Computed values

## hydroxylated m-HfO₂(1̄11) with 2.3 terminal and 2.3 bridging OH groups per nm², reaction O-Ti(OiPr)3* + H2O → O-Ti(OH)(OiPr)2* + iPrOH (co-reactant's ligand exchange; following O-H* + Ti(OiPr)4 → O-Ti(OiPr)3* + iPrOH; the grafted Ti is bonded to two O of the surface), surface supercell of 1.31 nm²
HSE06-D3(BJ)//r2SCAN+rVV10 results
remark: not checked against measurements
adsorption energy before reaction (negative if bound): -1.21 eV
reaction energy (from the separated reactants to the separated products): 0.32 eV
reaction energy (from the separated reactants to the adsorbed products, before desorption): 0.31 eV
desorption energy of the gaseous product: 0.01 eV

## 4H-silicon carbide [P6₃mc, #186], defect pair of a Si-on-C antisite defect and a vanadium atom occupying a Si lattice site, 4H polytype, charge 0, spin 1/2, on the quasi-cubic site of C and the quasi-cubic site of Si, about C1 symmetry, nucleus: Si with 3 C at 1.88 to 1.89 Å and 1 Si at 2.19 Å, 3.77 Å from the atom with the most spin
r2SCAN on HSE06 geometries results
remark: the isotropic part lacks core polarization
isotropic ²⁹Si hyperfine coupling a: -21.7 MHz
axial ²⁹Si hyperfine coupling b (A∥ = a + 2b): -1.83 MHz

## cubic Ni₃Al (trinickel aluminide) [Pm3̄m, #221], L12, pulled along [111], free to relax laterally and in shear
RPBE results
remark: not checked against measurements; in PBEsol an instability sets in before the peak
engineering tensile strain at the peak stress: 25 %

## reaction Rh(EtCp)(CO)2* → Rh(cyclo[C(CHCH3)CHCHCHCH])(CO)2* + H* on Rh(111) precovered with 7.6 CO per nm², A = 1.57 nm²
RPBE//rev-vdW-DF2 results
remark: any barrier to entering the layer is left out
energy of the transition state relative to the gas-phase reactant: 1.51 eV

## monoclinic InGaZnO₄ (IGZO) [P2/m, #10], defect pair of a W atom occupying an In lattice site and a Ga vacancy (W_In–V_Ga), Ga and Zn ordered in rows, charge -1, spin 1/2, on the In site with 6 O at a mean 2.19 Å, about C1 symmetry, nucleus: O with 1 W at 1.98 Å, 1 Zn at 2.08 Å and 2 In at 2.22 to 2.23 Å, 1.98 Å from the atom with the most spin
DD-PBE0 on HSE06 geometries results
remark: sensitive to the k-mesh
isotropic ¹⁷O hyperfine coupling a: -1.77 MHz
axial ¹⁷O hyperfine coupling b (A∥ = a + 2b): -6.73 MHz
quadrupole coupling eQVzz/h of ¹⁷O: 1.43 MHz
net spin on the atom (in its Voronoi cell): 0.050 electrons

## non-crystalline Ga-Zn oxide of metal composition Ga:Zn = 5:1, O atom (bonded to 2 Ga and 1 Zn; 3.76 Å from the defect) at interstitial H (charge +1; as a hydroxyl; nearest metals Ga at 2.4 Å, Ga at 2.5 Å, Ga at 2.7 Å, Ga at 3.1 Å and Ga at 3.4 Å)
r²SCAN results
remark: such values missed their lab check; a learned potential made the glass; includes a lasting rearrangement of the glass
quadrupole coupling C_Q of ¹⁷O: 5.39 MHz
field-gradient asymmetry η: 0.53

## bare (110)-oriented tungsten surface, C atom (in C5H4; bonded to H and 2 C, and to W of the surface; one of 2 alike) of the adsorbed product of the step C5H5* → C5H4* + H* (earlier: Cp is adsorbed alone), adsorbed at an areal density of 0.88/nm²
r2SCAN on r2SCAN+rVV10 geometries results
remark: the product may have lower forms
Bader charge of C (ground state): -0.17 e
Bader charge of C (with the core hole, counting its charge): -1.28 e
adsorbate's gain of Bader electrons with the core hole (which overstates the charge transfer): 0.77

## tetragonal strontium titanate [I4/mcm, #140], Au atom occupying a Ti lattice site (Au_Ti), charge -2, spin 1/2, about C1 symmetry, nucleus: O with 1 Ti at 1.84 Å, 1 Au at 2.10 Å and 4 Sr at 2.59 to 2.97 Å, 2.1 Å from the atom with the most spin, mean of 4 alike
HSE results
remark: this charge is never the stable one; some of the distortion may be the host's own
principal ¹⁷O hyperfine value (smallest in size): -66.2 MHz
principal ¹⁷O hyperfine value (middle in size): -66.3 MHz
principal ¹⁷O hyperfine value (largest in size): -108 MHz
core-polarization part of the isotropic ¹⁷O hyperfine coupling: 11.0 MHz

## a 3-atom Zn cluster on Si(111), with one CH3 on each top Si atom, lowest form found, unreacted with the surface
r2SCAN+rVV10 results
remark: this method missed its lab check; may include a change of the surface itself
binding energy per atom against isolated adatoms (positive if bound): 0.18 eV
energy to detach one atom as an isolated adatom: 0.44 eV
energy per atom relative to the bulk metal: 1.39 eV
binding energy per atom against free atoms (positive if bound): 0.29 eV

## amorphous In2O3, O atom (bonded to 4 In; 2.80 Å from the defect) at interstitial H (charge -1; as a hydroxyl; nearest metals In at 2.6 Å, In at 2.7 Å, In at 2.8 Å, In at 2.8 Å and In at 2.9 Å)
LAK on r2SCAN geometries results
remark: such values missed their lab check; a learned potential made the glass; metals trap two of the electrons, and in HSE06 such forms are almost never as stable as charge +1; includes a lasting rearrangement of the glass
quadrupole coupling C_Q of ¹⁷O: -3.04 MHz

## non-crystalline Ga₂O₃, O atom (neighbours Ga at 1.85 Å (which has 4 O), Ga at 1.91 Å (5 O), Ga at 1.96 Å (5 O); 2.31 Å from the defect) at an O vacancy (charge +2; the missing O was bonded to 4 Ga; nearest metals Ga at 2.1 Å, Ga at 2.2 Å, Ga at 2.3 Å, Ga at 2.5 Å and Ga at 3.4 Å), broadening of 1 eV, energy axis shifted so the ZnO peak matches experiment
LAK with a full core hole on r2SCAN geometries results
remark: not checked against measurements; a learned potential made the glass
peak cross-section of the O K-edge absorption (1st of 4 peaks): 1.13 Mb
peak cross-section of the O K-edge absorption (2nd of 4 peaks): 1.01 Mb
peak cross-section of the O K-edge absorption (3rd of 4 peaks): 0.74 Mb
peak cross-section of the O K-edge absorption (4th of 4 peaks): 0.62 Mb

## p(2×2)-O/Ir(111) (0.25 ML, fcc hollow), F atom (bonded to C; one of 6 alike) of intact adsorbed hexafluoroacetylacetone (enol), adsorbed at an areal density of 0.98/nm²
r2SCAN ΔSCF on r2SCAN+rVV10 geometries results
remark: not checked against measurements; a bond of the surface opens
core-level F 1s binding-energy shift (relative to F bonded to C in gaseous Hhfac, a mean over 6 such atoms, after adding the adsorbate-free surface's work function): -1.95 eV
initial-state part of the F 1s shift (relative to F bonded to C in gaseous Hhfac, a mean over 6 such atoms, after adding the adsorbate-free surface's work function): 0.19 eV
final-state (screening) part of the F 1s shift (relative to F bonded to C in gaseous Hhfac, a mean over 6 such atoms, after adding the adsorbate-free surface's work function): -2.14 eV

## SiO₂/Si(110) stack, Si atom (bonded to 3 Si at 2.35 to 2.39 Å and 1 As at 2.45 Å; bonded to the added As; 0.9 Å into the Si from the interface) at a Si dangling bond (backed by two O and one Si) with As in place of the Si (charge 0; 1.5 Å into the amorphous SiO2 from the interface) in a stack
HSE06 ΔSCF results
remark: atoms' shifts narrowly missed their lab check; one small model of the interface; the frozen core made Si's shifts 12% too large in test molecules
core-level Si 2p binding-energy shift (relative to the same atom without the defect): 0.13 eV

## non-crystalline In-Ga oxide of metal composition In:Ga = 1:1, O atom (bonded to 3 Ga; 3.19 Å from the defect) at interstitial H (charge +1; as a hydroxyl; nearest metals Ga at 2.4 Å, Ga at 2.5 Å, Ga at 2.5 Å, Ga at 2.6 Å and In at 3.2 Å)
r²SCAN results
remark: not checked against measurements; a learned potential made the glass; without the cell's charged background, about 0.2 eV higher per unit of positive charge; with the core hole its sign may differ
initial-state O 1s binding-energy shift (relative to its element's mean in the defect-free film): 0.05 eV
initial-state O 1s binding-energy shift (relative to the same atom without the defect): 0.04 eV

## a-Al₂O₃ with F coverage of 7.2 nm⁻², Cl atom (bonded to Cl) of intact adsorbed Cl2, adsorbed at an areal density of 0.90/nm²
HSE06 ΔSCF on r2SCAN+rVV10 geometries results
remark: not checked against measurements; one small patch, and a learned potential made the glass; the surface is metastable, as it has a lower form; less sure, as electrons probably drifted into a level that the hole pulls down
core-level Cl 2p3/2 binding-energy shift (relative to Cl bonded to Cl in gaseous Cl2): -0.44 eV

## gaseous SbHBr2, name: dibromohydridoantimony
binary-encounter-Bethe (BEB) theory on G0W0 levels//ωB97X-D3(BJ) results
remark: not checked against measurements
total electron-impact ionization cross section at 10 eV: 0.0312 Å²
total electron-impact ionization cross section at 12 eV: 0.949 Å²
total electron-impact ionization cross section at 15 eV: 3.53 Å²
total electron-impact ionization cross section at 20 eV: 7.17 Å²
total electron-impact ionization cross section at 30 eV: 11.4 Å²
total electron-impact ionization cross section at 50 eV: 13.8 Å²

## sphalerite-type cadmium telluride, Ta atom occupying a Cd lattice site (Ta_Cd), under the most favourable growth conditions for the dopant, Δμ_Ta = -0.09 eV and Δμ_Cd = -0.4 eV relative to the elemental phases
r2SCAN+rVV10 with HSE06 band edges results
remark: not checked against measurements
formation energy with Fermi level at valence band top (charge +3): 0.60 eV
formation energy with Fermi level at valence band top (charge +2): 0.81 eV
formation energy with Fermi level at valence band top (charge +1): 1.27 eV
formation energy with Fermi level in mid gap: 2.06 eV

## solution-phase equilibrium [Pb(CH₂N₅)(H₂O)₄]⁺ ⇄ [Pb(CH₂N₅)(OH)(H₂O)₃] + H⁺ (solvent: water), ligand, in any protonation state: 5-aminotetrazolate
ωB97M-V/SMD//B3LYP-D4 with 12 explicit outer waters results
remark: this method missed its lab check; the method's mean absolute error on like measurements is 1.6 log units
pKa at 25 °C: 7.6
standard Gibbs energy of reaction at 25 °C: 43.2 kJ/mol

## Si₃N₄(0001) (β phase) covered by NH₂ at 6.0 per nm² and NH at 6.0 per nm², etch step (*N)HfF3 + HCl(g) → *NH + HfClF3(g) (HCl breaking the last Hf-N back bond; once the site has reacted with 2 HF; Hf in place of the reacting Si atom; the site also has a dative bond to *NH2), cell area 1.50 nm²
transition-state theory on HSE06-D3(BJ)//r2SCAN+rVV10 results
remark: r2SCAN+rVV10 missed its lab check on barriers; a higher saddle may lie on the way
log10 of the rate of crossing the barrier in s⁻¹ (from the gas at 1 Torr, per free site, 250 °C): -4.8
log10 of the rate of crossing the barrier in s⁻¹ (from the gas at 1 Torr, per free site, 600 °C): -2.1
log10 of the rate constant of crossing the barrier in s⁻¹ (from the adsorbed state, 25 °C): -15.6
log10 of the rate constant of crossing the barrier in s⁻¹ (from the adsorbed state, 250 °C): -3.5
log10 of the rate constant of crossing the barrier in s⁻¹ (from the adsorbed state, 600 °C): 3.0

## Mg_6/α-cristobalite SiO₂(101) with 4.9 single Si–OH groups per nm², no chemical reaction with the support
HSE06+D3(BJ)//r2SCAN+rVV10 results
remark: the same calculation in r2SCAN+rVV10 missed its lab check; may include a change of the surface itself; the flat form isn't level
energy of the heaped or upright form less the flat-lying form: -0.75 eV

## reaction Ru(CH2CHCHCH2)(PhEt)* → Ru(PhEt)* + CH2CHCHCH2* on Ru(0001) precovered with 7.5 H per nm², 1.59 nm² cell, PhEt: ethylbenzene
harmonic transition-state theory on optB88-vdW//rev-vdW-DF2 results
remark: the same calculation in rev-vdW-DF2 missed its lab check on clean surfaces' barriers; a bond is so stretched that an adsorbate may be little more than its pieces; the barrier may be far too high, as the path may not begin at the reactant's lowest pose; DFT didn't follow the whole path; may be too fast, as any rise to the separated fragments isn't counted
log10 of the forward rate constant in s⁻¹ (200 °C): 0.5
log10 of the forward rate constant in s⁻¹ (300 °C): 2.5
log10 of the forward rate constant in s⁻¹ (400 °C): 3.9

## AlN(101̄0) passivated with NH₂ on Al and H on N, one on each top-layer atom, reaction N-AlEt2* + NH2 → N-AlEt(NH2)* + Et (ligand's substitution by a radical; following N-H* + AlEt3 → N-AlEt2* + C2H6; the grafted Al is bonded to one N and one NH2 of the surface), surface supercell of 0.93 nm²
r2SCAN+rVV10 results
length of the new Al-N bond in the product: 1.84 Å

## zinc-blende aluminum antimonide, Si interstitial (Siᵢ), q = +2, defect density 1×10²⁰ cm⁻³, without phonon-carrier scattering
PBEsol (partly with r2SCAN force constants) + T-matrix and Boltzmann transport results
remark: the same calculation in r2SCAN missed its lab check on dopants that give free carriers; the defect's scattering is probably a little low
mean phonon-defect scattering rate from the force-constant change alone (0.5 THz): 0.056 ns⁻¹
mean phonon-defect scattering rate from the force-constant change alone (1 THz): 1.8 ns⁻¹
mean phonon-defect scattering rate from the force-constant change alone (1.5 THz): 63 ns⁻¹
mean phonon-defect scattering rate from the force-constant change alone (2 THz): 55 ns⁻¹
mean phonon-defect scattering rate from the force-constant change alone (3 THz): 46 ns⁻¹

## h-boron nitride [P6₃/mmc, #194], defect pair of an Al atom occupying a B lattice site and a Be atom occupying a B lattice site (Al_B–Be_B), at the measured lattice, charge +1, spin 1, about C1 symmetry, nucleus: B with 3 N at 1.42 to 1.44 Å, 1.42 Å from the atom with the most spin
HSE results
remark: in a test radical the isotropic part was over 25% off the all-electron value
principal ¹¹B hyperfine value (smallest in size): -7.77 MHz
principal ¹¹B hyperfine value (middle in size): -12.9 MHz
principal ¹¹B hyperfine value (largest in size): -14.4 MHz
core-polarization part of the isotropic ¹¹B hyperfine coupling: 0.97 MHz

## gas-phase reaction InF₃ + H₂O₂ → In(OOH)F₂ + HF
ωB97X-D3(BJ) results
In-O distance (new bond in the first product): 2.01 Å
In-O Mayer bond order (new bond in the first product): 1.04
Hirshfeld charge on the In in the first product: 0.90 e
H-F distance (new bond in the second product): 0.93 Å
H-F Mayer bond order (new bond in the second product): 0.97

## amorphous 1:2:1 indium-gallium-zinc oxide, O atom (bonded to 1 In and 2 Ga; 3.57 Å from the defect) at an O vacancy (charge +2; the missing O was bonded to 1 In, 1 Ga and 1 Zn; nearest metals Zn at 2.4 Å, Ga at 2.8 Å, In at 2.9 Å, Ga at 3.1 Å and Ga at 3.2 Å)
r²SCAN results
remark: not checked against measurements; a learned potential made the glass; without the cell's charged background, about 0.2 eV higher per unit of positive charge; with the core hole its sign may differ
initial-state O 1s binding-energy shift (relative to its element's mean in the defect-free film): 0.03 eV
initial-state O 1s binding-energy shift (relative to the same atom without the defect): 0.02 eV

## Ni2Al3 [P-3m1], neutral Al vacancy, rich limits set by the pure elements or spontaneous vacancies, ignoring other compounds
RPBE on r2SCAN geometries results
remark: not checked against measurements
formation energy (Ni-rich): 1.78 eV
formation energy (Al-rich): 2.77 eV

## amorphous Ga-Zn oxide (Ga:Zn = 1:2), O atom (bonded to 1 Ga and 2 Zn; 3.38 Å from the defect) at interstitial H (charge -1; as H on metal; nearest metals Zn at 1.7 Å, Zn at 1.7 Å, Zn at 2.6 Å, Ga at 2.7 Å and Zn at 2.7 Å)
r²SCAN results
remark: such values missed their lab check; a learned potential made the glass; usually not the lowest form at this charge
quadrupole coupling C_Q of ¹⁷O: 4.93 MHz
field-gradient asymmetry η: 0.51

## aqueous reaction Hf(OH)₃-OSi(OH)₃ + HCl (Hf–O cleavage, Hf silicate cluster model), route starting with metal binding of the new group, in 1 M pre-associated etchant with 3 extra explicit solvent waters
ωB97M-V/C-PCM//B3LYP-D4 results
remark: this method missed its lab check; includes the metal's uptake of water; the metal may hold too few waters; forms with a further bridge, which can be much lower, were left out
Gibbs energy of the first transition state relative to the separated reactants (Hf-Cl forms, 25 °C): -82.3 kJ/mol
Gibbs energy of the third transition state relative to the separated reactants (Hf-O breaks, 25 °C): -45.3 kJ/mol

## NiSi [Pnma], randomly placed Mg atoms on Si sites, 6.2 per 100 lattice sites, or 12% of the Si sites
GGA-PBEsol results
remark: a cell changed shape, which a film might not allow
density: 5.93 g/cm³
volume change from the perfect crystal with as many sites (uncertain by 0.5 points or more): 2.1 %

## non-crystalline Al₂O₃ layer over a non-crystalline InGa₃Zn₂O₈ underlayer, Al atom (bonded to 4 O at 1.76 to 1.88 Å and 1 N at 1.98 Å; bonded to the added N; 3.2 Å into the amorphous Al2O3 from the interface) at an O vacancy with added N (charge +5; 5.0 Å into the amorphous Al2O3 from the interface) in a stack
HSE results
remark: one small model of the interface; includes a wider rearrangement of the stack; atoms move off their sites
intrinsic-atomic-orbital (IAO) charge of Al (ground state): 1.26 e

## amorphous 3:2:1 indium-gallium-zinc oxide, O atom (bonded to 1 In and 2 Ga at 1.83 to 2.17 Å), no defects, quench #7
HSE06 on r2SCAN geometries results
remark: such values missed their lab check; a learned potential made the glass
quadrupole coupling C_Q of ¹⁷O: 4.78 MHz